formula, system, theory, Hirshfeld charge of Cu in the first reactant [e], d(Cl–H) of the reacting bond in the second reactant [Å], Mayer bond order of the reacting Cl-H bond in the second reactant, charge on the chlorine centre in the second reactant by Hirshfeld partitioning [e]
formation of [CuH(acac)Cl] from [Cu(acac)] and HCl by gas-phase oxidative addition, acac: acetylacetonate, ωB97X-D3(BJ), 0.41, 1.28, 0.99, -0.13